First-principles data

At the HISS level, As3 Ga5 P1 Sb1 [R3m, rhombohedral] ([11-20] axis strained uniaxially by +2.25%) shows a volume per atom of 23 A^3/atom. At the GGA-PBEsol level, Al3 Cu1 Ga1 In1 S8 [R3m, rhombohedral] shows a C$_{13}$ of 51.33 GPa, a C$_{33}$ of 170.4 GPa, a C$_{44}$ of 32.47 GPa, a Poisson's ratio ν$_H$ in the Hill approximation of 0.312, a polycrystalline longitudinal sound velocity of 6.130 km/s and an aggregate shear-wave velocity V$_S$ of 3.202 km/s. At the GGA-PBEsol level, Al2 Ga1 Lu2 N5 [R-3m, rhombohedral] shows a C$_{13}$ of 95.89 GPa, a C$_{33}$ of 459.0 GPa, a C$_{44}$ of 104.4 GPa, a Poisson's ratio ν$_H$ in the Hill approximation of 0.275, a polycrystalline longitudinal sound velocity of 6.505 km/s and an aggregate shear-wave velocity V$_S$ of 3.623 km/s. At the r²SCAN+D3(BJ) level, Al1 Eu2 Ga1 [R3m, rhombohedral] (remark: doubtful: it relaxed to a cell whose proportions differ from the given one's by over 8%) shows a lowest q = 0 optical phonon frequency ν$_{opt}$ (minus sign if imaginary) of 73.34 1/cm. According to HSE06, As1 In1 O4 [Cmcm, orthorhombic] (remark: without LO-TO splitting) has an ω$_{max}$(Γ) of 926 1/cm. At the GGA-PBEsol level, Mg4 S1 Se3 [Pm-3m, cubic] ([110] axis strained uniaxially by -0.8%) shows a volume per atom of 19 A^3/atom. At the LDA level, B1 Ga1 P2 [P-4m2, tetragonal] ([100] axis strained uniaxially by +0.8%) (remark: doubtful: the gap is so narrow that the bands may be crossed or inverted) shows a calculated smallest valence-to-conduction band gap at the same k-point of 0.508 eV. At the GGA-PBEsol level, Al1 Ba1 Mg1 Pt2 [I-4m2, tetragonal] shows a compression modulus of 83 GPa. At the HSE06 level, Au2ZnSiTe4 [I-4] shows a calculated smallest valence-to-conduction band gap at the same k-point of 0.636 eV. According to HSE06, Se4 Te1 Zn5 [I-4m2, tetragonal] (under biaxial strain of +1% in the (100) plane) has a lowest q = 0 optical phonon frequency ν$_{opt}$ (minus sign if imaginary) of 48.30 1/cm. According to HSE03, Zr2AlB6 [R-3m] (remark: doubtful: it includes the strain energy of another functional's geometry) has an energy relative to the composition-weighted average of ZrB$_2$ and AlB$_2$ in their P6/mmm forms of 62.30 meV per atom. According to GW (G0W0@r²SCAN), Al3 As2 In2 Sb3 [R3m, rhombohedral] (under biaxial strain of -4.5% in the (0001) plane) has a calculated smallest valence-to-conduction band gap at the same k-point of 1.217 eV.